CrMoCN (#160) | PBE | mean atomic volume: 9.7 A^3/atom